| Compound | Space group | Case | Method | Result |
|---|---|---|---|---|
| magnesium zinc germanide (MgZnGe) | F-43m | - | r²SCAN | ΔHf -0.09 eV/atom |
| Na1 O8 P2 Sb1 | C2/m | - | r2SCAN+rVV10 | calculated Eg (direct) 3.61 eV |
| yttrium nickel germanide (YNi4Ge2) | P42/mnm | (110) surface plane, without spin polarization | r²SCAN | surface energy σ 1.77 J/m2 |
| iridium silicide (Ir3Si2) | P-3m1 | interstitial neon atom | r²SCAN | single-atom neon binding energy in the host -4.18 eV; partial atomic volume of a single added Ne atom 7.3 Å^3; change in total magnetic moment of the cell on adding one Ne atom 0.00 μB |